Computed values

Compound & Symmetry & Theory & Average electron effective mass [mₑ] \\
\hline
monoclinic C7H6MnN4O2 & P2_1/c & r²SCAN+rVV10 & 3.50 \\
triclinic C7H8N2O4S & P-1 & r²SCAN+rVV10 & 15.00 \\
cubic NpScRa2O6 & Fm-3m & r²SCAN & 20.00 \\
rhombohedral RhCuSe2 & R-3m & r²SCAN & 0.30 \\
monoclinic GaNa2KI4 & P2/m & r²SCAN+rVV10 & 0.52 \\
orthorhombic Au2BaTe2 & Pnma & r²SCAN+rVV10 & 0.17 \\
monoclinic CoFe3P4O16 & Pm & r²SCAN+U & 17.00 \\
MnH2P2O7 & C2/c & r²SCAN+U & 0.51 \\
GaS & C2/m & r²SCAN+rVV10 & 0.37 \\
KScSn2Br8 & P2/m & r²SCAN+rVV10 & 1.00 \\
orthorhombic MgCa2BaSe4 & Cmcm & r²SCAN+rVV10 & 0.46 \\
Pb5Te4Se & I4/mmm & r²SCAN+rVV10 & 0.26 \\
tetragonal CuLaOSe & P4/nmm & r²SCAN & 0.61 \\
rhombohedral ordered Rb0.5Na0.5GaH4 & R-3 & r²SCAN & 0.67 \\
Na3PuO4(OH)2 & Fdd2 & r²SCAN & 45.00 \\
trigonal RhAgSrF6 & P312 & r²SCAN & 8.20 \\
monoclinic DySbI6 & C2 & r²SCAN+rVV10 & 1.20 \\
cubic UKS3 & Pm-3m & r²SCAN+rVV10 & 3.40 \\
orthorhombic AuNaKSb & Amm2 & r²SCAN+rVV10 & 0.24 \\
monoclinic PuSc2Cl6 & C2/m & r²SCAN+rVV10 & 5.10 \\
C10H6O4 & P21/c & r²SCAN+rVV10 & 3.20 \\
NaAlBr4 & Pnma & r²SCAN+rVV10 & 0.37 \\
Cs2USe3 & C2/m & r²SCAN+rVV10 & 10.00 \\
Ca3InN3 & Cmcm & r²SCAN & 0.27 \\
orthorhombic TlZnSb & Pnma & r²SCAN+rVV10 & 0.18 \\
CsPuSnF6 & P1 & r²SCAN & 29.00 \\
rhombohedral OsRbBr6 & R-3m & r²SCAN+rVV10 & 6.00 \\
monoclinic PaRb2Cl4F2 & C2/m & r²SCAN+rVV10 & 9.40 \\
monoclinic AgSrBr2Cl & P2_1/m & r²SCAN+rVV10 & 0.38 \\
monoclinic TiCuAgS3 & P2_1/m & r²SCAN & 1.70 \\
tetragonal FeNa4H6 & P4/mnc & r²SCAN & 1.00 \\
α-Li3BO3 & - & r²SCAN & 0.72 \\